Computed values

r²SCAN+rVV10 gives the Pb$_{4}$Bi$_{3}$ (110) surface (space group I$\bar{4}$3d, No. 220) a surface energy γ of 0.49 J m⁻². DFT (r2SCAN) gives the (0001) surface of Y3Ga4Se (space group R-3m) a surface energy γ of 1.15 J m⁻². DFT (r2SCAN) predicts that the Zr$_{2}$OsPtSb$_{2}$ (001) surface (space group P$\bar{4}$m2, No. 115) (remark: may be polar) has a surface energy γ of 1.74 J m⁻². r²SCAN+rVV10 predicts that the Cd$_{4}$SbP$_{3}$ (102) surface (space group Pc, No. 7) (remark: may be polar) has a surface energy γ of 0.73 J m⁻². DFT (r2SCAN) gives the SrZnBiH (102) surface (space group P4/nmm, No. 129) a surface energy γ of 0.36 J m⁻². DFT (r2SCAN) gives the BeGeF$_{6}$ (01$\bar{1}$2) surface (space group R$\bar{3}$, No. 148) (remark: may be polar) a surface energy γ of 2.14 J m⁻². DFT (r2SCAN) gives the TaWSi$_{4}$ (103) surface (space group P4/mmm, No. 123) a surface energy γ of 2.34 J m⁻². r²SCAN+rVV10 predicts that the WMo$_{2}$Se$_{2}$S$_{4}$ (01$\bar{1}$8) surface (space group P3m1, No. 156) (remark: may be polar) has a surface energy γ of 1.11 J m⁻². DFT (r2SCAN) gives the (001) surface of LuTiTaO6 (space group Pna21) a surface energy γ of 1.38 J m⁻². DFT (r2SCAN) gives the Pd$_{7}$Te$_{3}$ (001) surface (space group C2/m, No. 12) a surface energy γ of 0.62 J m⁻². DFT (r2SCAN) predicts that the Li$_{3}$MgHf$_{12}$N$_{16}$ (100) surface (space group Im$\bar{3}$m, No. 229) has a surface energy γ of 1.58 J m⁻². DFT (r2SCAN) gives the (10-12) surface of Tc2Ru3C (space group P-6m2) a surface energy γ of 3.16 J m⁻². DFT (r2SCAN) gives the LiNbIr$_{6}$ (331) surface (space group Fm$\bar{3}$m, No. 225) a surface energy γ of 2.59 J m⁻². r²SCAN+rVV10 gives the K$_{3}$TeSe$_{2}$Cl (010) surface (space group Amm2, No. 38) a surface energy γ of 0.28 J m⁻². DFT (r2SCAN) predicts that the (110) surface of MgZnTiGeN4 (space group I-4) has a surface energy γ of 1.86 J m⁻². r²SCAN+rVV10 predicts that the (101) surface of CsBr2Cl5 (space group P-1) has a surface energy γ of 0.18 J m⁻². DFT (r2SCAN) predicts that the WBe$_{2}$ (110) surface (space group I4/mmm, No. 139) has a surface energy γ of 2.43 J m⁻². DFT (r2SCAN) gives the RhPt (0001) surface (space group R$\bar{3}$m, No. 166) a surface energy γ of 1.98 J m⁻². DFT (r2SCAN) gives the Mg$_{6}$PdO$_{8}$ (311) surface (space group Fm$\bar{3}$m, No. 225) (remark: may be polar) a surface energy γ of 2.16 J m⁻². DFT (r2SCAN) gives the NH$_{4}$WO$_{3}$ (112) surface (space group P$\bar{4}$m2, No. 115) a surface energy γ of 0.55 J m⁻². DFT (r2SCAN) predicts that the (010) surface of Zn2I5Cl (space group Pmma) (remark: may be polar) has a surface energy γ of 0.27 J m⁻². r²SCAN+rVV10 predicts that the ThSeS (110) surface (space group F$\bar{4}$3m, No. 216) has a surface energy γ of 0.72 J m⁻². r²SCAN+rVV10 gives the (100) surface of beta-SO3 (space group P21/c) a surface energy γ of 0.11 J m⁻². DFT (r2SCAN) gives the gallium monoxide (122) surface (space group Aea2, No. 41) a surface energy γ of 1.25 J m⁻². DFT (r2SCAN) predicts that the (112) surface of NbFeRuAl (space group P4/nmm) (no spin) has a surface energy γ of 2.87 J m⁻². DFT (r2SCAN) gives the (121) surface of TaReB (space group Ima2) a surface energy γ of 3.06 J m⁻². r²SCAN+rVV10 gives the Ba$_{4}$PtBi$_{2}$ (211) surface (space group I$\bar{4}$2d, No. 122) (remark: perhaps lowered by a distortion) a surface energy γ of 0.55 J m⁻². r²SCAN+rVV10 gives the RbInSb$_{4}$ (201) surface (space group C2, No. 5) a surface energy γ of 0.44 J m⁻². r²SCAN+rVV10 predicts that the LaInSe$_{2}$ (210) surface (space group Fd$\bar{3}$m, No. 227) (remark: perhaps lowered by a distortion) has a surface energy γ of 0.54 J m⁻². DFT (r2SCAN) gives the (0001) surface of Pt5Al2O4 (space group R3m) a surface energy γ of 1.27 J m⁻². DFT (r2SCAN) gives the LiGaAl$_{2}$O$_{5}$ (110) surface (space group Ima2, No. 46) (remark: perhaps lowered by a distortion) a surface energy γ of 1.52 J m⁻². DFT (r2SCAN) gives the Ba$_{3}$AgHgSb$_{3}$ (20$\bar{2}$1) surface (space group P$\bar{6}$, No. 174) a surface energy γ of 0.56 J m⁻².